Simulation summary

formula	case	theory	remark	gallium-71 quadrupolar coupling C_Q [MHz]
amorphous indium gallium zinc oxide with an atomic ratio of In:Ga:Zn = 1:4:1	Ga atom (bonded to 4 O; 3.31 Å from the defect) at an O vacancy (charge +2; the missing O was bonded to 3 Ga; nearest metals Ga at 1.6 Å, Ga at 2.3 Å, Ga at 3.0 Å, Ga at 3.2 Å and Ga at 3.3 Å)	HSE06 on r2SCAN geometries	such values missed their lab check; a learned potential made the glass; includes a lasting rearrangement of the glass	24.8
amorphous gallium-zinc oxide (1:2 Ga:Zn)	Ga atom (bonded to 4 O; 3.66 Å from the defect) (the higher in coupling of 2 such) at interstitial H (charge -1; as H on metal; nearest metals Ga at 1.6 Å, Ga at 2.4 Å, Zn at 3.0 Å, Zn at 3.2 Å and Zn at 3.3 Å)	HSE06 on r2SCAN geometries	such values missed their lab check; a learned potential made the glass; usually not the lowest form at this charge; includes a lasting rearrangement of the glass	15.1